Computed values

Compound, Space group, System, Functional, Remark, Result
AlRh, "Pm3̄m, #221", "under uniaxial tension along [100], all other stress components relaxed", DFT-r2SCAN, past the first instability in r2SCAN, strain energy at 42.5% tensile strain 684.5 meV per atom; strain energy at 45% tensile strain 753.3 meV per atom; strain energy at 47.5% tensile strain 823.9 meV per atom; strain energy at 50% tensile strain 895.8 meV per atom; strain energy at 52.5% tensile strain 968.5 meV per atom; strain energy at 55% tensile strain 1041.4 meV per atom
Ru, P63/mmc, "ordered alloy with Zn on 1 of 16 Ru sites, neutral Ru15Zn cell of symmetry P-6m2, in tension along [0001], other stresses relaxed", DFT-r2SCAN, "run without spin, though a magnetic state lies lower at the highest stress", strain energy at 15% tensile strain 282.7 meV per atom; strain energy at 17.5% tensile strain 343.6 meV per atom
B₂Hf, "P6/mmm, #191", "AlB₂-type, (0001)[11̄00] shear, other stress components relaxed", DFT-r2SCAN, -, strain energy at 21% shear strain 316.4 meV per atom
InP, "F4̄3m, #216", "ordered C-for-In substitution (1 per 8 In sites), electrically neutral R3m cell of In₇CP₈, tensile test along [111], fully relaxed apart from the imposed strain", DFT-r2SCAN, "the cell distorts with no load, and only one orientation of that was followed", strain energy at 15% tensile strain 127.1 meV per atom; strain energy at 16.7% tensile strain 151.2 meV per atom; strain energy at 17.5% tensile strain 163.8 meV per atom; strain energy at 18.1% tensile strain 172.9 meV per atom
W, "Im3̄m, #229", "ordered Sc-for-W substitution (1 per 16 W sites), W₁₅Sc cell in Pm-3m, no net charge, uniaxial-stress tension in [100], other stress components zero", DFT-r2SCAN, -, strain energy at 15% tensile strain 289.8 meV per atom; strain energy at 17.5% tensile strain 360.7 meV per atom; strain energy at 20% tensile strain 428.2 meV per atom
Al₃Pd₂, "P3̄m1, #164", "D513, tensile strain along [101̄0], remaining stresses relaxed", DFT-r2SCAN, -, strain energy at 1% tensile strain 0.9 meV per atom; strain energy at 2.5% tensile strain 5.5 meV per atom; strain energy at 5% tensile strain 20.2 meV per atom; strain energy at 7.5% tensile strain 42.2 meV per atom; strain energy at 10% tensile strain 69.6 meV per atom; strain energy at 12.5% tensile strain 100.6 meV per atom